Simulation summary

| Crystal | Space group | Theory | Result |
|---|---|---|---|
| Ti3CrCo2 | Cmmm | r2SCAN meta-GGA | imaginary part of the dielectric constant due to interband transitions at 3 eV 24; imaginary part of the dielectric constant due to interband transitions at 5 eV 9.6 |
| SrMg4Cu | Pmma | r2SCAN meta-GGA | imaginary part of the dielectric constant due to interband transitions at 0.5 eV 86; imaginary part of the dielectric constant due to interband transitions at 0.75 eV 46; imaginary part of the dielectric constant due to interband transitions at 1 eV 30; imaginary part of the dielectric constant due to interband transitions at 1.25 eV 24; imaginary part of the dielectric constant due to interband transitions at 1.5 eV 25; imaginary part of the dielectric constant due to interband transitions at 2 eV 17 |
| La2Pd6Cu | C2/m | r2SCAN meta-GGA | imaginary part of the dielectric constant due to interband transitions at 3 eV 14; imaginary part of the dielectric constant due to interband transitions at 5 eV 9.4 |
| Ga3Ge | Fm-3m | r2SCAN meta-GGA | imaginary part of the dielectric constant due to interband transitions at 3 eV 4.5; imaginary part of the dielectric constant due to interband transitions at 5 eV 0.81 |
| Mg3Ga8Al3 | Immm | r2SCAN meta-GGA | imaginary part of the dielectric constant due to interband transitions at 0.5 eV 139; imaginary part of the dielectric constant due to interband transitions at 0.75 eV 86; imaginary part of the dielectric constant due to interband transitions at 1 eV 63; imaginary part of the dielectric constant due to interband transitions at 1.25 eV 49; imaginary part of the dielectric constant due to interband transitions at 1.5 eV 52; imaginary part of the dielectric constant due to interband transitions at 2 eV 37 |
| SrAu3Ga5 | Cmcm | r2SCAN meta-GGA | imaginary part of the dielectric constant due to interband transitions at 0.5 eV 75; imaginary part of the dielectric constant due to interband transitions at 0.75 eV 72; imaginary part of the dielectric constant due to interband transitions at 1 eV 50; imaginary part of the dielectric constant due to interband transitions at 1.25 eV 43; imaginary part of the dielectric constant due to interband transitions at 1.5 eV 37; imaginary part of the dielectric constant due to interband transitions at 2 eV 25 |
| In4BiTe2 | C2/m | r2SCAN+rVV10 | imaginary part of the dielectric constant due to interband transitions at 3 eV 14; imaginary part of the dielectric constant due to interband transitions at 5 eV 6.4 |
| La2Rh3AgSn4 | P-4m2 | r2SCAN meta-GGA | imaginary part of the dielectric constant due to interband transitions at 0.5 eV 85; imaginary part of the dielectric constant due to interband transitions at 0.75 eV 43; imaginary part of the dielectric constant due to interband transitions at 1 eV 28; imaginary part of the dielectric constant due to interband transitions at 1.25 eV 17; imaginary part of the dielectric constant due to interband transitions at 1.5 eV 13; imaginary part of the dielectric constant due to interband transitions at 2 eV 12 |
| Y3Cu3Al8 | Immm | r2SCAN meta-GGA | imaginary part of the dielectric constant due to interband transitions at 3 eV 20; imaginary part of the dielectric constant due to interband transitions at 5 eV 7.4 |
| Ru9Al3B8 | P-62m | r2SCAN meta-GGA | imaginary part of the dielectric constant due to interband transitions at 0.5 eV 9.0; imaginary part of the dielectric constant due to interband transitions at 0.75 eV 8.5; imaginary part of the dielectric constant due to interband transitions at 1 eV 15; imaginary part of the dielectric constant due to interband transitions at 1.25 eV 24; imaginary part of the dielectric constant due to interband transitions at 1.5 eV 22; imaginary part of the dielectric constant due to interband transitions at 2 eV 17 |
| Au10In3 | P63/m | r2SCAN meta-GGA | imaginary part of the dielectric constant due to interband transitions at 0.5 eV 77; imaginary part of the dielectric constant due to interband transitions at 0.75 eV 68; imaginary part of the dielectric constant due to interband transitions at 1 eV 29; imaginary part of the dielectric constant due to interband transitions at 1.25 eV 17; imaginary part of the dielectric constant due to interband transitions at 1.5 eV 11; imaginary part of the dielectric constant due to interband transitions at 2 eV 8.0 |
| WMo2Te4S2 | P3m1 | r2SCAN+rVV10 | imaginary part of the dielectric constant due to interband transitions at 0.5 eV 0.02; imaginary part of the dielectric constant due to interband transitions at 0.75 eV 0.02; imaginary part of the dielectric constant due to interband transitions at 1 eV 0.50; imaginary part of the dielectric constant due to interband transitions at 1.25 eV 1.0; imaginary part of the dielectric constant due to interband transitions at 1.5 eV 7.7; imaginary part of the dielectric constant due to interband transitions at 2 eV 15 |
| YScAu4Ga2 | R-3m | r2SCAN meta-GGA | imaginary part of the dielectric constant due to interband transitions at 3 eV 8.9; imaginary part of the dielectric constant due to interband transitions at 5 eV 8.9 |
| Zr5In4Al | P4/mmm | r2SCAN meta-GGA | imaginary part of the dielectric constant due to interband transitions at 3 eV 16; imaginary part of the dielectric constant due to interband transitions at 5 eV 12 |
| BiSn2S4 | R-3m | r2SCAN+rVV10 | imaginary part of the dielectric constant due to interband transitions at 3 eV 17; imaginary part of the dielectric constant due to interband transitions at 5 eV 7.4 |
| Y2Pd2Sn | Cmmm | r2SCAN meta-GGA | imaginary part of the dielectric constant due to interband transitions at 3 eV 12; imaginary part of the dielectric constant due to interband transitions at 5 eV 8.8 |
| Ti4Ga2CN | P-3m1 | r2SCAN meta-GGA | imaginary part of the dielectric constant due to interband transitions at 0.5 eV 35; imaginary part of the dielectric constant due to interband transitions at 0.75 eV 37; imaginary part of the dielectric constant due to interband transitions at 1 eV 29; imaginary part of the dielectric constant due to interband transitions at 1.25 eV 24; imaginary part of the dielectric constant due to interband transitions at 1.5 eV 22; imaginary part of the dielectric constant due to interband transitions at 2 eV 22 |
| BaSrPd4Ge2 | P-6m2 | r2SCAN meta-GGA | imaginary part of the dielectric constant due to interband transitions at 0.5 eV 10; imaginary part of the dielectric constant due to interband transitions at 0.75 eV 4.4; imaginary part of the dielectric constant due to interband transitions at 1 eV 4.7; imaginary part of the dielectric constant due to interband transitions at 1.25 eV 5.5; imaginary part of the dielectric constant due to interband transitions at 1.5 eV 11; imaginary part of the dielectric constant due to interband transitions at 2 eV 8.2 |
| Sc2FeRu3 | R-3m | r2SCAN meta-GGA | imaginary part of the dielectric constant due to interband transitions at 3 eV 16; imaginary part of the dielectric constant due to interband transitions at 5 eV 9.1 |
| Hf3Pd2ZnAl3 | P-62m | r2SCAN meta-GGA | imaginary part of the dielectric constant due to interband transitions at 0.5 eV 57; imaginary part of the dielectric constant due to interband transitions at 0.75 eV 55; imaginary part of the dielectric constant due to interband transitions at 1 eV 40; imaginary part of the dielectric constant due to interband transitions at 1.25 eV 35; imaginary part of the dielectric constant due to interband transitions at 1.5 eV 30; imaginary part of the dielectric constant due to interband transitions at 2 eV 26 |
| La2Pd2SnP | P-6m2 | r2SCAN meta-GGA | imaginary part of the dielectric constant due to interband transitions at 3 eV 10; imaginary part of the dielectric constant due to interband transitions at 5 eV 8.0 |
| BaAg2GeAs | I4mm | r2SCAN meta-GGA | imaginary part of the dielectric constant due to interband transitions at 3 eV 9.2; imaginary part of the dielectric constant due to interband transitions at 5 eV 8.2 |
| SrScPd2Al | I-4m2 | r2SCAN meta-GGA | imaginary part of the dielectric constant due to interband transitions at 3 eV 9.5; imaginary part of the dielectric constant due to interband transitions at 5 eV 6.1 |
| TaRu | Cmmm | r2SCAN meta-GGA | imaginary part of the dielectric constant due to interband transitions at 0.5 eV 23; imaginary part of the dielectric constant due to interband transitions at 0.75 eV 17; imaginary part of the dielectric constant due to interband transitions at 1 eV 21; imaginary part of the dielectric constant due to interband transitions at 1.25 eV 30; imaginary part of the dielectric constant due to interband transitions at 1.5 eV 29; imaginary part of the dielectric constant due to interband transitions at 2 eV 25 |
| Ba3CaY3Te8 | R-3m | r2SCAN+rVV10 | imaginary part of the dielectric constant due to interband transitions at 0.5 eV 0.57; imaginary part of the dielectric constant due to interband transitions at 0.75 eV 0.12; imaginary part of the dielectric constant due to interband transitions at 1 eV 1.1; imaginary part of the dielectric constant due to interband transitions at 1.25 eV 0.33; imaginary part of the dielectric constant due to interband transitions at 1.5 eV 0.13; imaginary part of the dielectric constant due to interband transitions at 2 eV 0.46 |
| ScNb3C4 | Cmmm | r2SCAN meta-GGA | imaginary part of the dielectric constant due to interband transitions at 0.5 eV 62; imaginary part of the dielectric constant due to interband transitions at 0.75 eV 20; imaginary part of the dielectric constant due to interband transitions at 1 eV 12; imaginary part of the dielectric constant due to interband transitions at 1.25 eV 9.5; imaginary part of the dielectric constant due to interband transitions at 1.5 eV 7.9; imaginary part of the dielectric constant due to interband transitions at 2 eV 8.6 |
| Ba2Pt6SnP | C2/m | r2SCAN meta-GGA | imaginary part of the dielectric constant due to interband transitions at 0.5 eV 35; imaginary part of the dielectric constant due to interband transitions at 0.75 eV 31; imaginary part of the dielectric constant due to interband transitions at 1 eV 27; imaginary part of the dielectric constant due to interband transitions at 1.25 eV 21; imaginary part of the dielectric constant due to interband transitions at 1.5 eV 19; imaginary part of the dielectric constant due to interband transitions at 2 eV 19 |
| Y2MgAu4Al3 | P-4m2 | r2SCAN meta-GGA | imaginary part of the dielectric constant due to interband transitions at 0.5 eV 74; imaginary part of the dielectric constant due to interband transitions at 0.75 eV 43; imaginary part of the dielectric constant due to interband transitions at 1 eV 28; imaginary part of the dielectric constant due to interband transitions at 1.25 eV 22; imaginary part of the dielectric constant due to interband transitions at 1.5 eV 20; imaginary part of the dielectric constant due to interband transitions at 2 eV 9.8 |
| TiMo4 | R-3m | r2SCAN meta-GGA | imaginary part of the dielectric constant due to interband transitions at 0.5 eV 93; imaginary part of the dielectric constant due to interband transitions at 0.75 eV 58; imaginary part of the dielectric constant due to interband transitions at 1 eV 54; imaginary part of the dielectric constant due to interband transitions at 1.25 eV 52; imaginary part of the dielectric constant due to interband transitions at 1.5 eV 40; imaginary part of the dielectric constant due to interband transitions at 2 eV 30 |
| Sr2ZnGa3 | Fmmm | r2SCAN meta-GGA | imaginary part of the dielectric constant due to interband transitions at 0.5 eV 33; imaginary part of the dielectric constant due to interband transitions at 0.75 eV 20; imaginary part of the dielectric constant due to interband transitions at 1 eV 18; imaginary part of the dielectric constant due to interband transitions at 1.25 eV 22; imaginary part of the dielectric constant due to interband transitions at 1.5 eV 25; imaginary part of the dielectric constant due to interband transitions at 2 eV 8.2 |
| BaCoSi2 | R-3m | r2SCAN meta-GGA | imaginary part of the dielectric constant due to interband transitions at 3 eV 7.3; imaginary part of the dielectric constant due to interband transitions at 5 eV 7.8 |
| BaZnGe | P-6m2 | r2SCAN meta-GGA | imaginary part of the dielectric constant due to interband transitions at 3 eV 15; imaginary part of the dielectric constant due to interband transitions at 5 eV 6.9 |